DFT results

Formula, Case, Method, Remark, "Effective coordination number in cation layer 1 (counted from the surface, mean of both faces)", "Effective coordination number in cation layer 2 (counted from the surface, mean of both faces)", "Effective coordination number in cation layer 3 (counted from the surface, mean of both faces)"
vacuum-separated HfO2 (001) slab containing 6 cation planes and constructed from the tetragonal structure (space group P42/nmc), "both surfaces with 1 × (2 Cl in place of one O) per 25 Å² cell each, indexed to a 3.6 Å × 3.6 Å × 5.2 Å cell", r2SCAN+rVV10, not checked against measurements; it may have no barrier to the lower form; only metastable, 6.0, 7.1, 7.1